HSE06 run on β-carborundum, B–P defect pair (B_C–P_Si), 3C structure, spin-1/2 center with net charge +1 and roughly Cs symmetry (remark: probably depends on the cell's size) finished: net spin on all the B atoms = 0.32 electrons, net spin on all the C atoms = 0.49 electrons, net spin on all the P atoms = 0.00 electrons, net spin on all the Si atoms = 0.19 electrons